Calculated properties

Within HSE06, MgSc4Zr in P4/mmm, #123 is found to have a density of electronic states g(E) within roughly 0.2 eV on either side of the Fermi level of 1.119 states/eV per atom.

CoPt2 in Immm (on the lattice of RhPt2) was studied in optB86b-vdW, where its density of electronic states g(E) within roughly 0.2 eV on either side of the Fermi level equals 1.065 states/eV per atom, its mean Fermi speed equals 3.474 10⁵ m/s, its spin polarization near the Fermi level equals -44.18 % and its maximum atom-resolved spin moment equals 1.981 Bohr magnetons.

Within r2SCAN, Pt2Cu2AsPS4 in Cm is found to have a density of electronic states g(E) within roughly 0.2 eV on either side of the Fermi level of 0.056 states/eV per atom.

Within PBEsol, CoNiRu4 in P4/mmm is found to have a density of electronic states g(E) within roughly 0.2 eV on either side of the Fermi level of 1.165 states/eV per atom, a shear modulus (VRH average) of 175.2 GPa, a VRH-averaged elastic modulus E of 440.9 GPa, an elastic modulus C11 of 590.7 GPa, an elastic modulus C12 of 116.5 GPa and an elastic modulus C13 of 221.3 GPa.

Sn2Pb3Si3 in Cmm2, #35 (+0.5% biaxial strain in the (001) plane) was studied in PBEsol, where its density of electronic states g(E) within roughly 0.2 eV on either side of the Fermi level equals 0.179 states/eV per atom, its strain-induced change in total energy equals 0.237 meV per atom and its mean biaxial stress (tension positive) equals 0.284 GPa.

Mg3Y2Sc in P4/mmm was studied in HISS+SOC, where its density of electronic states g(E) within roughly 0.2 eV on either side of the Fermi level equals 0.834 states/eV per atom.

V2AlC MAX phase (-3% uniaxial strain along [11-20], other dimensions held) was studied in r2SCAN, where its density of electronic states g(E) within roughly 0.2 eV on either side of the Fermi level equals 0.510 states/eV per atom, its strain-induced change in total energy equals 12.60 meV per atom and its tension-positive uniaxial stress equals -11.58 GPa.

Within PBEsol, CaZrIr2 in P4/mmm, #123 (-4.5% biaxial strain in the (001) plane) (remark: doubtful) is found to have a density of electronic states g(E) within roughly 0.2 eV on either side of the Fermi level of 0.364 states/eV per atom and a mean Fermi speed of 7.240 10⁵ m/s.

TaVSi2 in P2/m was studied in WC, where its density of electronic states g(E) within roughly 0.2 eV on either side of the Fermi level equals 0.627 states/eV per atom and its mean Fermi speed equals 4.929 10⁵ m/s.

HfIr2Ga in I4/mmm, #139 was studied in r2SCAN+D3(BJ), where its density of electronic states g(E) within roughly 0.2 eV on either side of the Fermi level equals 0.203 states/eV per atom and its mean Fermi speed equals 9.406 10⁵ m/s.

TiHf2 in Cmmm, #65 was studied in r2SCAN, where its density of electronic states g(E) within roughly 0.2 eV on either side of the Fermi level equals 1.803 states/eV per atom.

Within SG4, V3NbRu2 in P4/mmm is found to have a density of electronic states g(E) within roughly 0.2 eV on either side of the Fermi level of 1.116 states/eV per atom.

V5Pd in Cmmm, #65 was studied in vdW-DF, where its density of electronic states g(E) within roughly 0.2 eV on either side of the Fermi level equals 1.025 states/eV per atom.

Ta2Ti2CN in Imm2, #44 was studied in HSE06, where its density of electronic states g(E) within roughly 0.2 eV on either side of the Fermi level equals 0.345 states/eV per atom.

Within r2SCAN, VRuCo2 in P4/mmm, #123 is found to have a density of electronic states g(E) within roughly 0.2 eV on either side of the Fermi level of 0.892 states/eV per atom and a mean Fermi speed of 3.458 10⁵ m/s.

Within vdW-DF2, Ru2Pt in P-62m (on the lattice of Ru2Ni) is found to have a density of electronic states g(E) within roughly 0.2 eV on either side of the Fermi level of 1.210 states/eV per atom.